Calculated properties

Ti3NbAu2C2 in P3m1, #156 was studied in DFT (r2SCAN), where its bulk modulus B0 equals 179 GPa. C6H8MnN10O2 in Aea2, #41 was studied in r2SCAN+rVV10, where its bulk modulus B0 equals 32 GPa. Gd2S3-type Sc2O3 was studied in DFT (r2SCAN), where its bulk modulus B0 equals 182 GPa. Measurements on Sc2O3 (Ia-3) find a bulk modulus of 154 GPa. NaGaBr4 in Pnma, #62 was studied in r2SCAN+rVV10, where its bulk modulus B0 equals 12 GPa. Within DFT (r2SCAN), Mn7ZnN2 in P4/mmm, #123 is found to have a bulk modulus B0 of 135 GPa. Within DFT (r2SCAN), CuNbO3 in C2/m, #12 is found to have a bulk modulus B0 of 52 GPa. Zn3V4(PO4)6 in P-1 was studied in r2SCAN+U, where its bulk modulus B0 equals 138 GPa. Ba4RhCu2Zn in P-6m2, #187 was studied in r2SCAN+rVV10, where its bulk modulus B0 equals 19 GPa. Within r2SCAN+rVV10, C6H18O8P2Zn in C2/c, #15 is found to have a bulk modulus B0 of 17 GPa. Within DFT (r2SCAN), Fe7B3 in P63mc, #186 is found to have a bulk modulus B0 of 214 GPa. Ti5CuGa3 in P63/mcm, #193 was studied in DFT (r2SCAN), where its bulk modulus B0 equals 124 GPa. MgZrRuIr in F-43m, #216 was studied in DFT (r2SCAN), where its bulk modulus B0 equals 178 GPa.